First-principles data

crystal & system & method & remark & transition level above valence band of 4H-SiC (-3/-4) [eV] \\
\hline
Si vacancy near the SiO2 interface on both polar faces of 4H-SiC (model 3) & 5.8 Å into 4H-SiC from interface 1 (Si face, (0001), 4H-SiC/SiO2), site bonded to 4 C & TASK & one site in one model; one charge is only metastable; the same calculation in HSE06 missed its lab check & 3.07 \\